First-principles data

- 4H-SiC, aluminum-chlorine pair (Al_Si–Cl_C), 4H polytype, charge +1, spin 1/2, on the hexagonal site of C and the hexagonal site of Si, about Cs symmetry, nucleus: C with 4 Si at 1.88 to 1.89 Å, 4.39 Å from the atom with the most spin: r2SCAN on HSE06 geometries (remark: in a test radical the isotropic part was over 25% off the all-electron value) isotropic ¹³C hyperfine coupling constant 23.1 MHz, anisotropic ¹³C HFC A_aniso (A∥ = A_iso + 2A_aniso) 1.43 MHz
- self-supporting (101)-cut sheet of tetragonal anatase (I41/amd) TiO2 made up of 6 layers of cations, 2×1 cell, bare, doped with 1 Hf for Ti per 39 Å² cell, dopants in the outermost cation layer: r2SCAN on r2SCAN+rVV10 geometries (remark: not checked against measurements) solution energy (taking up monoclinic HfO2 and giving off rutile TiO2) 0.455 eV per Hf, doping-induced change in the vacuum level difference (dopant-side surface minus opposite surface) 0.16 eV
- monoclinic ZrO2 [P21/c], Au on Zr's site, net spin 1 μB at charge +2 and 0 μB at charge +1, in a metastable form at charge +1: HSE (remark: from an extrapolated curve; such values missed their lab check) reorganisation energy λ for q = +2, starting at the q = +1 equilibrium geometry 1.00 eV, Huang–Rhys factor for lattice relaxation after the charge-state change +1 → +2, evaluated in charge state +2 25
- Al2O3/GaN(0001) interface, O atom (bonded to 3 Al at 1.75 to 1.82 Å; 2.6 Å from the defect's centre; 3.3 Å into the amorphous Al2O3 from the interface at the N face (000-1) of GaN) at interstitial H (charge -1; 3.2 Å into the amorphous Al2O3 from the interface at the N face (000-1) of GaN) in a stack: PBEsol ΔSCF on HSE06 geometries (remark: atoms' shifts narrowly missed their lab check; one small model of the interface; the glass has partly ordered; includes a wider rearrangement of the stack) O 1s binding energy shift relative to the average inside the defect-free amorphous Al2O3 -0.93 eV, O 1s core-level shift in the initial-state approximation, relative to the average for atoms inside the amorphous Al2O3 in the absence of the defect -0.94 eV, core-hole screening part of the oxygen 1s XPS peak shift from the mean position inside the defect-free amorphous Al2O3 layer 0.01 eV
- breaking of the germanium–silicon bond of GeH2(OH)-SiH3, a cluster mimicking SiGe, by the F⁻ anion with the NH4⁺ cation in water, 3 further explicit waters, etchant at 1 mol/L, its parts already together, associative path: LC-ωPBE-D3(BJ)/SMD//B3LYP-D4 (remark: this method missed its lab check; no saddle was found, so a constrained structure stands in for it) first transition-state free energy referenced to the reactants at infinite separation (germanium–fluorine bond formation, 25 °C) 43.9 kJ/mol, G_rel(TS2) at 25 °C (Ge–Si bond rupture, isolated reactants = 0) 152.4 kJ/mol
- wurtzite ZnO [P63mc], chromium substituting for zinc (Cr_Zn), charge +1, 3 unpaired electrons, no free-carrier scattering, 1e20 defects/cm³: r2SCAN + T-matrix and Boltzmann transport (remark: this method missed its lab check on dopants that give free carriers; the defect's scattering is probably a little low; leaves out scattering by the defect's spin or reorientation) mean phonon-defect scattering rate at 1.5 THz (force-constant perturbation only) 10 ns⁻¹, mean phonon-defect scattering rate at 2 THz (force-constant perturbation only) 38 ns⁻¹, mean phonon-defect scattering rate at 3 THz (force-constant perturbation only) 28 ns⁻¹, mean phonon-defect scattering rate at 4 THz (force-constant perturbation only) 19 ns⁻¹
- (110)-oriented BaTiO3/BaZrO3 perovskite superlattice, 2 and 2 cation planes in turn, stress-free, space group Pma2, pseudocubic axes a ≤ b: r2SCAN+rVV10 (remark: this method missed its lab check; the cell is polar, so this may be a frozen ferroelectric's response) soft-mode frequency (E ∥ a) 104 cm⁻¹, soft TO mode frequency for E ∥ b 104 cm⁻¹, polar soft-mode frequency ωSM along c 138 cm⁻¹, fractional soft-mode contribution to ε_ion along a 0.11, b-axis soft-mode contribution normalized to the b-axis ionic dielectric constant 0.11, fraction of the c-axis ionic permittivity due to the soft mode 0.31
- (OH + H)/Si(100)-(2×1) with one pair on every dimer and all pairs oriented alike along the row, band of the antisymmetric Mo-O stretch of O bonded to Mo (one mode per cell) at the reacting site before the step O-H* + O-MoO2Cl* → (O)2MoO2* + HCl (earlier: MoO2Cl2 binds at O-H and loses Cl as HCl), 1.2 nm² cell: GGA-PBEsol (remark: another conformer than in r2SCAN+rVV10) average length of the bonds undergoing the stretching vibration 1.705 Å
- a-InGaZnO (In:Ga:Zn = 1:1:4), O atom (bonded to 1 In, 1 Ga and 1 Zn; 2.97 Å from the defect) at an O vacancy (charge +2; the missing O was bonded to 1 In, 1 Ga and 2 Zn; nearest metals Zn at 2.6 Å, In at 2.6 Å, Ga at 2.7 Å, Zn at 2.8 Å and Ga at 3.2 Å): r²SCAN (remark: such values missed their lab check; a learned potential made the glass) ¹⁷O quadrupolar coupling constant C_Q 4.51 MHz, quadrupole asymmetry parameter η 0.78
- breaking of the Ge-Si bond in a cluster model of SiGe, GeH2(SiH3)-SiH3, on reaction with HF2⁻ in the aqueous phase, 1 further explicit water, etchant at 1 mol/L, direct path with no adduct: PBE0-D3(BJ)/SMD//B3LYP-D4 (remark: this method missed its lab check; the change with temperature is unreliable; with so few waters the barrier may be far off; ωB97M-V's barriers for Ge and SiGe are far above those from measured etch rates) lg(k/s⁻¹) per bond from Eyring theory at 80 °C and c(etchant) = 1 mol/L -12.3
- monoclinic HfO2 [P21/c], In on Hf's site next to Lu on Hf's site, charge -1, spin 1/2, about C1 symmetry, nucleus: O with 2 Hf at 2.01 to 2.13 Å and 1 In at 2.11 Å, 2.85 Å from the atom with the most spin: PBEsol on HSE06 geometries (remark: this charge is never the stable one) Fermi contact hyperfine coupling a_iso of ¹⁷O -4.83 MHz, anisotropic ¹⁷O hyperfine coupling constant b (A∥ = a + 2b) -9.27 MHz, nuclear quadrupole coupling constant of ¹⁷O -1.93 MHz, local spin population from Voronoi analysis 0.059 electrons
- the reaction W(CH3)* → W* + CH3* on Si-terminated tetragonal WSi2(112) precovered with 14.5 Si per nm², 1.24 nm² cell: harmonic transition-state theory on rev-vdW-DF2 (remark: this method missed its lab check on clean surfaces' barriers; an adsorbed state may be short-lived; the surface itself rearranges; the search may have missed a lower arrangement of the layer) 300 °C reverse rate constant per site at unit coverages, log10(k/s⁻¹) -2.2
- gallium zinc oxide (amorphous, 2 Ga per 1 Zn), O atom (bonded to 1 Ga and 2 Zn; 1.95 Å from the defect) at interstitial H (charge +1; as a hydroxyl; nearest metals Zn at 2.4 Å, Zn at 2.5 Å, Ga at 2.6 Å, Zn at 2.7 Å and Ga at 3.0 Å): r²SCAN (remark: such values missed their lab check; a learned potential made the glass; includes a lasting rearrangement of the glass) ¹⁷O quadrupolar coupling constant C_Q 3.85 MHz, quadrupole asymmetry parameter η 0.12
- indium zinc oxide (amorphous, 1 In per 5 Zn), O atom (of a hydroxyl; neighbours Zn at 1.91 Å (which has 4 O), Zn at 1.94 Å (4 O), Zn at 2.13 Å (5 O); H at 0.994 Å; 0.99 Å from the defect) at interstitial H (charge -1; as a hydroxyl; nearest metals Zn at 2.0 Å, Zn at 2.3 Å, Zn at 2.5 Å, Zn at 2.5 Å and Zn at 2.8 Å): HSE06 on r2SCAN geometries (remark: such values missed their lab check; a learned potential made the glass; it may ionize in a larger cell; metals trap two of the electrons, and in HSE06 such forms are almost never as stable as charge +1; the sign means little, as η is near 1) ¹⁷O quadrupolar coupling constant C_Q -4.65 MHz, quadrupole asymmetry parameter η 0.91
- RhAl [Pm-3m], manganese substituting for rhodium (Mn_Rh): optB86b-vdW on r2SCAN geometries (remark: not checked against measurements) dissolution energy of Mn with elemental bulk Mn and Rh as reference states 1.46 eV
- ScSi [Cmcm], interstitial N next to a vacancy of Sc: r²SCAN (remark: probably only metastable against splitting into two defects; another form has nearly the same energy) Ω_rel (supercell size: 192 sites) 0.1 Å^3, minimum interatomic distance between the defect atom and Si 1.92 Å, separation between the N defect and the vacancy center 2.08 Å, QTAIM charge of the N defect atom -2.05 e
- a-InGaZnO4 obtained at a quenching rate of 3 K ps⁻¹, O atom (bonded to 1 In, 1 Ga and 1 Zn at 1.80 to 2.12 Å), defect-free, quenched sample 6: HSE06 on r2SCAN geometries (remark: such values missed their lab check; a learned potential made the glass) ¹⁷O quadrupolar coupling constant C_Q 4.93 MHz
- free-standing TiO2(110) thin film (rutile, P42/mnm, 6 cation layers), 2×1 cell, bare, doped with 1 Mg for Ti and 1 O vacancy per 38 Å² cell, dopants in the middle layers: r2SCAN on r2SCAN+rVV10 geometries (remark: not checked against measurements) solution energy (taking up rock-salt MgO and giving off rutile TiO2) 1.501 eV per Mg, absolute difference in vacuum-level step between the doped and undoped films 0.35 eV
- dissociation of adsorbed HI into adsorbed H and I on Ru(0001) with 2.0 preadsorbed CH2CHCHCH2 per nm², 1.02 nm² cell: r2SCAN+rVV10//rev-vdW-DF2 (remark: the same calculation in rev-vdW-DF2 missed its lab check on clean surfaces' barriers; any barrier to entering the layer is left out) ETS relative to the gas-phase reactant -0.69 eV
- elementary step CH2CCH(CH2)O* + * → CH2CH(O)CCH* + H* on Rh(100): r2SCAN+rVV10//rev-vdW-DF2 (remark: not checked against measurements) reaction energy E_rxn, non-interacting separate adsorbates -0.42 eV
- CF2C(O)CHC(CF3)O* → CF2C(O)CC(CF3)O* + H* step on a η2-CuAl(001) slab with Al/Cu termination, Miller indices referred to axes b < c < a: r2SCAN+rVV10//rev-vdW-DF2 (remark: the same calculation in rev-vdW-DF2 missed its lab check) transition-state energy relative to the adsorbed reactant 1.84 eV
- zinc blende AlN with Sr on 4.17% of the cation sites and Hf on 4.17% of the cation sites, stress-free, one quasi-random Al44Sr2Hf2N48 cell: r2SCAN+rVV10 (remark: not checked against measurements) lattice constant a 4.435 Å
- hydroxylated bixbyite In2O3(111), with 3.4 bridging OH per nm², N atom (in C6H18N3Sn; bonded to 2 C and Sn) of the adsorbed product of the step O-H* + Sn(NMe2)4 → O-Sn(NMe2)3* + HNMe2, coverage 0.56 per nm²: HSE06 ΔSCF on r2SCAN+rVV10 geometries (remark: not checked against measurements; the product may have lower forms) N 1s core-level shift (CLS) referenced to N with 2 C and one Sn as bonded neighbors in the isolated Sn(NMe2)4 molecule -0.49 eV
- a free-standing (010) film of 10 cation layers cut from θ (C2/m) Al2O3, indexed on a 11.8 × 2.9 × 5.6 Å cell, with 3 H2O taken up on each face per 64 Å² cell: LDA on r2SCAN+rVV10 geometries (remark: not checked against measurements) excess energy over the bulk corundum-type α phase (space group R-3c) and isolated H2O at 0 K 197.3 meV per cation, energy of the bulk phase the film was cut from, relative to α (corundum, R-3c) 127.8 meV per cation